Ag1 Pt4 (space group R-3m), (0001) surface plane, 11.6 Å thick by optPBE-vdW -> density of electronic states g(E) within roughly 0.2 eV on either side of the Fermi level 1.748 states/eV per atom
Fe3Ge (space group Fm-3m), Na substituting for Fe (next to 4 Fe and 4 Ge), 1 in 24 by DFT (PBEsol) -> density of electronic states g(E) within roughly 0.4 eV on either side of the Fermi level 0.896 states/eV per atom, spin polarization P close to the Fermi level -3.21 %, M_tot per cell 39.12 μB, highest spin magnetic moment among all atomic sites 2.568 μB
Ag1 Cu6 Ir1 (space group P4/mmm), substitutional cadmium impurity at the silver site (CdAg), 1 out of 4 by PET-MAD-S 1.6 (machine-learned potential) -> energy of substitution 0.05 eV
Co6 Fe1 Ni2 (space group Immm), (001) surface plane, 10.5 Å thick by DFT (PBEsol) -> WF 4.77 eV
Co1 Ru3 (space group P63/mmc), (0001) surface plane, 8.3 Å thick by r2SCAN meta-GGA -> WF 5.12 eV
Cu1 Pt2 Si2 Sr1 (space group P-3m1) by MACE-MPA-0 (machine-learned potential) -> formation energy -0.72 eV per atom
Cr5 Mo1 P4 Zr1 (space group Amm2) by AM05 -> magnetic moment per atom 0.11 μB/atom
Au3 Mg8 Sn2 (space group Cmmm), (110) surface plane, 7.6 Å thick by r2SCAN meta-GGA -> theoretical VBM–CBM gap 0.00 eV
Al2 Ca1 Cu4 Hf1 (space group P-6m2), neutral calcium antisite on the hafnium site (CaHf), 32-site supercell, all Δμ = 0 relative to the elemental phases by r2SCAN+SOC (remark: doubtful: it includes the strain energy of another functional's geometry) -> ΔEf 1.06 eV
ilmenite NiTiO3 (space group R-3), Mg substituting for Ti, 1 in 8 by DFT (PBEsol) -> theoretical widest gap in the density of states around EF 0.287 eV, theoretical energy gap between occupied and unoccupied states 0.000 eV
F1 Se1 Tl3 (space group P21/m) by HSE06 hybrid DFT (remark: doubtful: it includes the strain energy of another functional's geometry) -> formation energy -0.90 eV per atom
Ca8 Mg4 Sr1 (space group C2/m) by N12 -> density of electronic states g(E) within roughly 0.4 eV on either side of the Fermi level 1.048 states/eV per atom
Br2 Se1 Sr2 (space group R-3m), sheet, layer count 2 by HLE17 -> electron affinity (EA) 3.78 eV
Sn1 Zr2 (space group I4/mcm), (101) surface plane, 10.9 Å thick by optB88-vdW -> density of electronic states g(E) within roughly 0.2 eV on either side of the Fermi level 0.858 states/eV per atom
Ba1 Se1 Te1 (space group Imm2) by r2SCAN meta-GGA -> density of electronic states g(E) within roughly 0.4 eV on either side of the Fermi level 0.161 states/eV per atom
Fe2Ni5 (space group C2/c) by EAM (force field) -> bulk modulus B0 142 GPa